When sodium fluoride (110) with a niobium (110) overlayer is calculated with r2SCAN+rVV10 with HSE06 band edges, the n-SBH is 2.11 eV.
We ran r2SCAN with HSE06 band edges on TiPt₈ on silicon (110) (remark: this method failed its lab check) and found that its n-SBH is 0.62 eV and its p-SBH is 0.50 eV.
We ran r2SCAN with HSE06 band edges on TaPt₂ on germanium (111) (remark: this method failed its lab check) and found that its n-SBH is 0.63 eV and its p-SBH is 0.02 eV.
We ran r2SCAN+rVV10 with HSE06 band edges on 1L-WSi₂N₄ in contact with osmium (10-10) (remark: this method failed a lab check: a barrier's change between two contacts, against spectra) and found that its n-SBH is 1.132 eV and its p-SBH is 1.562 eV.
When Pm-3m ScAl3(100) on C2/c LaNbO4(010) is calculated with r2SCAN+rVV10 with HSE06 band edges (remark: this method failed a lab check: a barrier's change between two metals on one substrate), the n-SBH is 0.53 eV and the p-SBH is 4.73 eV.
We ran r2SCAN with HSE06 band edges on Zr3In on InGaP2(001) (remark: this method failed its lab check) and found that its n-SBH is 0.65 eV and its p-SBH is 1.09 eV.
When a Dy₀.₉Al₀.₁O₁.₀₉N₀.₂₇/silicon gate stack is calculated with r2SCAN with hybrid band edges (remark: a learned potential made the glass; this method failed its lab check; 4f levels left out), the conduction-band edge of Dy₀.₉Al₀.₁O₁.₀₉N₀.₂₇ above that of Si is 1.395 eV and the valence-band edge of Si above that of Dy₀.₉Al₀.₁O₁.₀₉N₀.₂₇ is 1.377 eV.
When a scandium trialuminide (100)/calcium chloride (010) stack is calculated with r2SCAN+rVV10 with HSE06 band edges (remark: this method failed a lab check: a barrier's change between two metals on one substrate), the n-SBH is 1.42 eV and the p-SBH is 5.62 eV.
When hafnium disilicide on silicon (001), with Au segregation is calculated with r2SCAN with HSE06 band edges (remark: this method failed its lab check), the n-SBH is 0.52 eV and the p-SBH is 0.60 eV.
We ran r2SCAN with HSE06 band edges on V₃Sb on c-BN (110) (remark: this method failed its lab check) and found that its n-SBH is 3.30 eV and its p-SBH is 2.48 eV.
We ran r2SCAN with HSE06 band edges on nickel monoaluminide on α-Ga₂O₃ (0001) (remark: this method failed its lab check) and found that its n-SBH is 0.03 eV and its p-SBH is 4.60 eV.
When a Ti₅Si₄ (001)/tin dioxide (110) stack is calculated with r2SCAN+rVV10 with HSE06 band edges (remark: this method failed a lab check: a barrier's change between two metals on one substrate), the n-SBH is -0.21 eV and the p-SBH is 3.06 eV.
We ran r2SCAN+rVV10 with HSE06 band edges on 1L-phosphorene in contact with rhodium (111) (remark: the sheet didn't stay whole; this method failed a lab check: a barrier's change between two contacts, against spectra) and found that its n-SBH is 0.534 eV and its p-SBH is 0.983 eV.
When Ta₅B₆ on diamond (111) is calculated with r2SCAN with HSE06 band edges (remark: this method failed its lab check), the n-SBH is 4.10 eV and the p-SBH is 1.19 eV.
We ran r2SCAN with HSE06 band edges on AuGa on zinc oxide (10-10) (remark: this method failed its lab check) and found that its n-SBH is -0.08 eV and its p-SBH is 2.58 eV.
When Pm-3m TbHg(110) on I4/mmm K2HgO2(110) is calculated with r2SCAN+rVV10 with HSE06 band edges (remark: this method failed a lab check: a barrier's change between two metals on one substrate; 4f levels left out), the n-SBH is 0.10 eV and the p-SBH is 3.19 eV.
We ran r2SCAN with HSE06 band edges on iridium monosilicide on zinc telluride (110) (remark: this method failed a lab check: a barrier's change between two contacts on one III–V crystal; this method failed a lab check: a barrier's change between two nitrides or other such compounds on Si or Ge) and found that its n-SBH is 1.14 eV and its p-SBH is 0.82 eV.
When Zr5Si3 on Si(110), with segregated W is calculated with r2SCAN with HSE06 band edges (remark: this method failed its lab check), the n-SBH is 0.26 eV and the p-SBH is 0.86 eV.
When a rhodium (111)/tungsten disulfide (0001) stack is calculated with r2SCAN+rVV10 with HSE06 band edges (remark: this method failed a lab check: a barrier's change between two metals on one substrate), the n-SBH is 0.75 eV and the p-SBH is 0.76 eV.
We ran r2SCAN+rVV10 with HSE06 band edges on 1L-GaTe in contact with nickel ditelluride (remark: this method failed a lab check: a barrier's change between two contacts, against spectra) and found that its n-SBH is 0.898 eV and its p-SBH is 1.225 eV.
We ran r2SCAN+rVV10 with HSE06 band edges on a neodymium monoselenide (100)/InGaAs₂ (001) [zincblende (100)] stack (remark: this method failed a lab check: a barrier's change between two metals on one substrate; 4f levels left out) and found that its n-SBH is -0.50 eV and its p-SBH is 1.06 eV.
When YGe on InAlP₂ (110) is calculated with r2SCAN with HSE06 band edges (remark: this method failed its lab check), the n-SBH is 0.60 eV and the p-SBH is 1.63 eV.
When a scandium monoselenide (100)/CaCd₂As₂ (0001) stack is calculated with r2SCAN+rVV10 with HSE06 band edges (remark: this method failed a lab check: a barrier's change between two metals on one substrate), the n-SBH is 0.14 eV and the p-SBH is 0.77 eV.
When trichromium silicide on silicon (001), with Sb segregation is calculated with r2SCAN with HSE06 band edges (remark: this method failed its lab check), the n-SBH is 0.49 eV and the p-SBH is 0.63 eV.